I4/mmm NbGa3(112) on P63/mmc Ru(10-11) by r²SCAN+rVV10 → work of separation 4.59 J/m^2, shortest nearest-neighbor distance across the interface 2.49 Å, work function of the film minus that of the substrate -0.722 eV
Gd3Si5 on Ge(111) by r²SCAN with HSE06 band edges (remark: 4f levels left out) → n-type Schottky barrier 0.117 eV, p-type Schottky barrier 0.535 eV
HfSe2/W0.5Mo0.5Se2 bilayer by r²SCAN+rVV10 with HSE06 band edges (remark: this method failed a lab check: barrier for holes) → hole barrier from the bottom layer into the top layer 0.409 eV
GaSe on BiBrTe by r²SCAN+rVV10 with HSE06 band edges (remark: this method failed a lab check: barrier for holes) → hole barrier from the bottom layer into the top layer 0.432 eV
Bi2TeO6(010)/SrWO4(001) by r²SCAN+rVV10 → work of separation 1.35 J/m^2, shortest nearest-neighbor distance across the interface 2.44 Å, dipole-induced potential shift at the interface 0.992 eV
Fm-3m ZrC(100) on Pca21 ZrO2(100) by r²SCAN+rVV10 with HSE06 band edges (remark: this method failed a lab check: a barrier's change between two metals on one substrate) → n-type Schottky barrier 2.04 eV, p-type Schottky barrier 3.46 eV
F-43m GaSb(111)A on P-3m1 CaMg2As2(0001) by r²SCAN+rVV10 → work of separation 1.01 J/m^2, shortest nearest-neighbor distance across the interface 2.57 Å, dipole-induced potential shift at the interface 0.989 eV
Pnma Cr3C2(100) on P63/mmc Al5C3N(0001) by r²SCAN+rVV10 (remark: this method failed a lab check: work of separation) → work of separation 2.24 J/m^2
I4/mmm SrO2(001) on Pbcn MgTe2O5(001) by r²SCAN+rVV10 with HSE06 band edges → hole barrier from the film into the substrate -0.927 eV, electron barrier from the substrate into the film 0.506 eV
ScTaO4(110)/MgSe2(110) by r²SCAN+rVV10 → work of separation 0.839 J/m^2, shortest nearest-neighbor distance across the interface 2.02 Å, dipole-induced potential shift at the interface -0.438 eV
cubic GeTe(111)/Sb2TeSe2(0001) by r²SCAN+rVV10 with HSE06 band edges → hole barrier from the film into the substrate 0.850 eV, electron barrier from the substrate into the film 0.627 eV
Ba2ZnAs2(010)/zinc-blende BN(110) by r²SCAN+rVV10 → work of separation 0.507 J/m^2, shortest nearest-neighbor distance across the interface 3.01 Å, dipole-induced potential shift at the interface -1.29 eV
In(101)/A15 W(110), lattice match 4 by r²SCAN+rVV10 → work of separation 3.17 J/m^2, shortest nearest-neighbor distance across the interface 2.78 Å, work function of the film minus that of the substrate -0.828 eV
RbErS2(0001)/SrF2(111) by r²SCAN+rVV10 with HSE06 band edges (remark: 4f levels left out) → hole barrier from the film into the substrate 6.77 eV, electron barrier from the substrate into the film 0.858 eV
CuGaO2(01-12)/MgO(100) by r²SCAN+rVV10 with HSE06 band edges → hole barrier from the film into the substrate 2.12 eV, electron barrier from the substrate into the film -2.13 eV
In0.125Ga0.875As/Al0.75Ga0.25As0.625Sb0.375 on GaAs(001) by HSE06 + SOC → electron barrier from the first layer into the second layer 0.328 eV, hole barrier from the first layer into the second layer -0.200 eV, calculated bandgap of the first layer 1.09 eV, calculated bandgap of the second layer 1.22 eV
MgH2(110)/CuInSe2(101) by r²SCAN+rVV10 → work of separation 0.800 J/m^2, shortest nearest-neighbor distance across the interface 1.65 Å, dipole-induced potential shift at the interface -0.563 eV
P63/mcm Sc5Ge3(0001) on P-3m1 CaZn2P2(0001) by r²SCAN+rVV10 (remark: this method failed a lab check: work of separation) → work of separation 1.87 J/m^2
Ta2C(10-10)/AlGaN2(010) [wurtzite (10-10)] Schottky contact by r²SCAN+rVV10 with HSE06 band edges (remark: this method failed a lab check: a barrier's change between two metals on one substrate) → n-type Schottky barrier 1.82 eV, p-type Schottky barrier 2.57 eV
Mo5Ge3(101)/SrAg5(11-21) by r²SCAN+rVV10 → work of separation 2.53 J/m^2, shortest nearest-neighbor distance across the interface 2.60 Å, work function of the film minus that of the substrate 0.659 eV
BaMg2Bi2(10-11)/SrZn2P2(10-11) by r²SCAN+rVV10 with HSE06 band edges → hole barrier from the film into the substrate 0.517 eV, electron barrier from the substrate into the film -0.358 eV
MgAl2Se4(0001)/Ta3N5(001) by r²SCAN+rVV10 → work of separation 0.396 J/m^2, shortest nearest-neighbor distance across the interface 3.00 Å, dipole-induced potential shift at the interface -0.726 eV
Ba2OTe(001)/TaON(100) by r²SCAN+rVV10 → work of separation 0.752 J/m^2, shortest nearest-neighbor distance across the interface 2.70 Å, dipole-induced potential shift at the interface -1.32 eV
ordered Sn0.5Ge0.5 in F-43m by r2SCAN meta-GGA → average volume per atom 28.8 Å3/atom
MnHfGe in P-62m by r2SCAN meta-GGA → highest magnetic moment on any atom 3.35 μB, volume magnetization μ0M 0.66 T, spin polarization ratio at the Fermi energy (absolute value) 2 %, E(lowest non-FM order) − E(FM) 84 meV per magnetic atom
Sr2CaMoO6 in P21/c by r2SCAN meta-GGA → net magnetic moment μ 0.00 μB per atom
InTaO4(110)/CuGaS2(110) by r²SCAN+rVV10 → work of separation 1.11 J/m^2, shortest nearest-neighbor distance across the interface 1.89 Å, dipole-induced potential shift at the interface -0.483 eV
AlCdAgTe3 (112) in Cm by r2SCAN meta-GGA → surface formation energy 0.30 J/m^2
HfTe3(001)/Cu(100) by r²SCAN+rVV10 → work of separation 1.28 J/m^2, shortest nearest-neighbor distance across the interface 2.56 Å, work function of the film minus that of the substrate 0.331 eV
SrTiO3(110)/HgCdTe2(100) [zincblende (110)] by r²SCAN+rVV10 → work of separation 0.328 J/m^2, shortest nearest-neighbor distance across the interface 2.26 Å, dipole-induced potential shift at the interface -0.0880 eV
PbO(100)/Ba2PbO4(110) by r²SCAN+rVV10 → work of separation 0.429 J/m^2, shortest nearest-neighbor distance across the interface 2.66 Å, dipole-induced potential shift at the interface 0.0244 eV
BaZnO2(10-10)/InGaO3(0001) by r²SCAN+rVV10 with HSE06 band edges → hole barrier from the film into the substrate 0.656 eV, electron barrier from the substrate into the film 1.34 eV